## triclinic SrCr₂(P₂O₇)₂ (P1̄, no. 2)
r2SCAN+U results
density of states effective mass for electrons: 1.8 m_e
electron effective density of states (Nc) at 300 K: 5.9e+19 per cm³
E(next same-spin CB) − E(lowest CB): 0.36 eV
spin splitting between the conduction band edges: 1.07 eV
hole effective mass m_h*: 3.5 m_e
hole DOS mass m_dh: 3.8 m_e

## rhombohedral FeV₃(PO₄)₆ (R3, no. 146)
r2SCAN+U results
density of states effective mass for electrons: 9.5 m_e
electron effective density of states (Nc) at 300 K: 7.3e+20 per cm³
E(next same-spin CB) − E(lowest CB): 0.00 eV
spin splitting between the conduction band edges: 0.03 eV
hole effective mass m_h*: 8.2 m_e
hole DOS mass m_dh: 7.7 m_e

## AcRuO4Cl (C2/m)
r²SCAN results
density of states effective mass for electrons: 13 m_e
electron effective density of states (Nc) at 300 K: 1.1e+21 per cm³
E(next same-spin CB) − E(lowest CB): 0.00 eV
hole effective mass m_h*: 7.9 m_e
hole DOS mass m_dh: 7.0 m_e
N_v at 300 K: 4.7e+20 per cm³

## RbAg(HF2)2 (I222)
r²SCAN results
density of states effective mass for electrons: 0.60 m_e
electron effective density of states (Nc) at 300 K: 1.2e+19 per cm³
energy offset of the second conduction band from the first: 4.83 eV
hole effective mass m_h*: 14 m_e
hole DOS mass m_dh: 11 m_e
N_v at 300 K: 8.8e+20 per cm³

## pyrochlore Y2Ti2O7 (Fd-3m)
r²SCAN results
density of states effective mass for electrons: 1.7 m_e
electron effective density of states (Nc) at 300 K: 5.7e+19 per cm³
energy offset of the second conduction band from the first: 0.00 eV
hole effective mass m_h*: 1.3 m_e
hole DOS mass m_dh: 5.2 m_e
N_v at 300 K: 3e+20 per cm³

## Cu3SnP7 (P21/m)
r²SCAN results
density of states effective mass for electrons: 0.45 m_e
electron effective density of states (Nc) at 300 K: 7.6e+18 per cm³
energy offset of the second conduction band from the first: 0.30 eV
hole effective mass m_h*: 0.57 m_e
hole DOS mass m_dh: 1.0 m_e
N_v at 300 K: 2.5e+19 per cm³

## monoclinic potassium zinc tin phosphide K₂Zn₃SnP₄ (Cm, no. 8)
r²SCAN results
density of states effective mass for electrons: 0.27 m_e
electron effective density of states (Nc) at 300 K: 3.6e+18 per cm³
energy offset of the second conduction band from the first: 1.27 eV
hole effective mass m_h*: 0.44 m_e
hole DOS mass m_dh: 0.77 m_e
N_v at 300 K: 1.7e+19 per cm³

## monoclinic manganese gallium oxide Mn₃Ga₂O₈ (C2/m, no. 12)
r2SCAN+U results
density of states effective mass for electrons: 4.0 m_e
electron effective density of states (Nc) at 300 K: 2e+20 per cm³
E(next same-spin CB) − E(lowest CB): 0.08 eV
hole effective mass m_h*: 2.8 m_e
hole DOS mass m_dh: 3.7 m_e
N_v at 300 K: 1.8e+20 per cm³